DFT results

formula	symmetry	method	result
Ba₂LaO₆Sb	Fm-3m	HSE06	calculated minimum direct band gap 5.83 eV
AsLuPt	P6₃/mmc	r²SCAN	density 12.67 g/cm³; decomposition energy (negative if stable) 86 meV atom⁻¹; crystal binding energy relative to isolated atoms 5.52 eV per atom; density of states at the Fermi level 0.26 per eV per atom
Cl₁₀Sc₅Y₂	Cm	r²SCAN	density 2.82 g/cm³; decomposition energy (negative if stable) 31 meV atom⁻¹; crystal binding energy relative to isolated atoms 4.43 eV per atom; density of states at the Fermi level 0.23 per eV per atom
PdSb₂Ti₆	P-62m	r²SCAN	magnetic moment per atom 0.0 Bohr magnetons per atom